Compound & Symmetry & System & Theory & Remark & Result \\
\hline
chromium diselenide & P$\bar{3}$m1 & (0001) biaxial strain, ε = -1.5% & DFT (r2SCAN) & - & N(E) within ~0.2 eV of E$_{F}$ 0.466 states/eV per atom; average electron speed at the Fermi level 4.760 10⁵ m/s; spin polarization near the Fermi level 56.13 %; maximum site-projected spin moment 2.811 μ_B \\
ScSbGe$_{2}$Te$_{2}$ & P4mm & (001) in-plane biaxial strain of +1%, no out-of-plane cell relaxation & DFT-PBE & doubtful & N(E) within ~0.2 eV of E$_{F}$ 0.502 states/eV per atom \\
Bi$_{3}$La$_{2}$Ba$_{3}$ & P$\bar{4}$m2 & - & PBE+D3(BJ) & - & N(E) within ~0.2 eV of E$_{F}$ 1.223 states/eV per atom \\
Ge$_{7}$C & P$\bar{4}$3m & with the lattice vectors of Si$_{7}$C & DFT-PBE & - & N(E) within ~0.2 eV of E$_{F}$ 0.063 states/eV per atom \\
SnSi$_{4}$C$_{2}$Ge$_{3}$ & Cm & - & GFN1-xTB (tight binding) & - & N(E) within ~0.2 eV of E$_{F}$ 0.027 states/eV per atom \\
hcp silver & - & (0001) in-plane biaxial strain of -3%, no out-of-plane cell relaxation & DFT (r2SCAN) & doubtful & N(E) within ~0.2 eV of E$_{F}$ 0.271 states/eV per atom; strain energy per atom 26.64 meV atom⁻¹ \\
GaCr$_{3}$ & Pm$\bar{3}$n & - & DFT-PBE & - & N(E) within ~0.2 eV of E$_{F}$ 0.657 states/eV per atom \\
PtZnSeTe & P4/mmm & - & DFT (LDA) & - & N(E) within ~0.2 eV of E$_{F}$ 0.349 states/eV per atom; average electron speed at the Fermi level 9.442 10⁵ m/s \\
ReMgSr$_{2}$O$_{6}$ & Fm$\bar{3}$m & under +2.25% shear between [001] and [110] & DFT-PBE & - & N(E) within ~0.2 eV of E$_{F}$ 0.368 states/eV per atom; spin polarization near the Fermi level 75.54 %; maximum site-projected spin moment 0.422 μ_B; strain energy per atom 1.578 meV atom⁻¹; shear component of the stress tensor 1.759 GPa \\
Si$_{5}$C$_{3}$Ge$_{2}$ & I$\bar{4}$m2 & (001) biaxial strain, ε = +1.6% & PBE+SOC & - & N(E) within ~0.2 eV of E$_{F}$ 0.191 states/eV per atom \\
TiPbO$_{2}$Te & Pmm2 & - & DFT-PBE & - & N(E) within ~0.2 eV of E$_{F}$ 0.107 states/eV per atom \\
GaNaSeTe & R3m & - & rev-vdW-DF2 & - & N(E) within ~0.2 eV of E$_{F}$ 0.835 states/eV per atom; average electron speed at the Fermi level 3.594 10⁵ m/s \\